Calculated properties

At the r²SCAN level, a Ga vacancy near the buried interface between amorphous Al₂O₃ (top) and amorphous InGa₃Zn₂O₈ (bottom) (a-InGa₃Zn₂O₈ side of interface 1, d = 2.2 Å) (remark: one site in one model; shallow levels aren't counted; the defect moves or rebonds away from this site; includes a wider rearrangement of the stack) shows a preferred charge state for a Fermi level at the valence band top of amorphous InGa₃Zn₂O₈ of 1 e and an equilibrium defect charge in the n-type limit, EF = EC of amorphous InGa₃Zn₂O₈ of -3 e.